Computed values

MACE-MPA-0+D3(BJ) (machine-learned potential) predicts that In3GaSe4 [Pm] has a bulk elastic modulus of 29 GPa. DFT (PBE) gives beta-Mn2V2O7 (remark: not the ground state) a formation energy per atom of -2.09 eV per atom.